{"formula": "Rh5CoAl4", "case": "(110)-oriented film, with a thickness of about 8 Å", "xc": "DFT-PBEsol", "average DOS within approximately ±0.2 eV of the Fermi level [states/eV per atom]": 0.699, "DOS spin polarization near EF [%]": -27.86, "maximum spin magnetic moment on a single atom [μB]": 2.085}
{"formula": "Sr2CdAs2", "sg": "Cmc2_1", "case": "neutral Vac_{Sr} center (5-fold site), 30-atom supercell, referenced to the pure elements", "xc": "DFT (r2SCAN)", "formation enthalpy [eV]": 4.8}
{"formula": "Sc3In5", "sg": "Cmmm", "case": "neutral Sc_{In} center (site 3 of 3), 32-atom cell, Sc-rich growth conditions", "xc": "SCAN+rVV10", "remark": "doubtful: it includes the strain energy of another functional's geometry", "formation enthalpy [eV]": -0.4}
{"formula": "YRuZn2", "sg": "I4/mmm", "xc": "rev-vdW-DF2", "average DOS within approximately ±0.4 eV of the Fermi level [states/eV per atom]": 0.374}